Zn2SnO4 (P4122) with Ti replacing 6.25% of the Zn atoms, i.e. 1.5×10²¹ Ti atoms per cm³ (periodic neutral impurity centers of point group 2, first coordination shell of 6 O, pristine r2SCAN lattice vectors, non-SOC calculation) was studied in TASK on r²SCAN geometries (remark: the same calculation in HSE06 missed its lab check; the mass is rough, as the band is strongly mixed), where its optical m* for n-type carriers equals 0.560 m_0 and its plasma energy Ep without background dielectric screening equals 1.95 eV. Within HSE06 on r²SCAN geometries, anatase-phase TiO2 (space group I41/amd) with 3.12% of the O atoms replaced by Cl (1.8×10²¹ cm⁻³) (periodic array of neutral dopants, undoped r2SCAN lattice, site symmetry m, no SOC) (remark: this method missed its lab check) is found to have an optical m* for n-type carriers of 1.09 m_0 and a plasma energy Ep without background dielectric screening of 1.52 eV. cubic ZnS (F-43m) with Br on 3.12% of the S sites (8.0×10²⁰ cm⁻³) (periodic array of neutral dopants, at the undoped r2SCAN lattice, no spin-orbit coupling) was studied in TASK on r²SCAN geometries (remark: the same calculation in HSE06 missed its lab check; the sampled k-points may miss some valleys), where its optical m* for n-type carriers equals 0.485 m_0 and its plasma energy Ep without background dielectric screening equals 1.51 eV.